First-principles data

With LDA, we obtain for BN (P-6m2) an average electron effective mass of 0.72 m0.

Calculations on GeHfO8Si2 (No. 2) with TPSS yield an average electron effective mass of 0.41 m0.

With TPSS, we obtain for Al2BIn3N6 (No. 157) an average electron effective mass of 0.12 m0.

Calculations on a 2D form of BiSb2ScTe6 (No. 6) (1L nanosheet) with LDA (remark: doubtful) yield an average electron effective mass of 0.26 m0.

With PBE+D3(BJ), we obtain for WMoTe4 (Cm) (remark: doubtful) an average electron effective mass of 0.46 m0.

With PBE+D3(BJ), we obtain for a 2D form of O4Sn3Zn (No. 25) (2 layers thick) an average electron effective mass of 0.80 m0.

Calculations on ordered ZnS0.8Te0.2 (No. 119) with r2SCAN yield an average electron effective mass of 0.18 m0.

With LAK, we obtain for Mg3CdSSeTe2 (Pmm2) an average electron effective mass of 0.25 m0.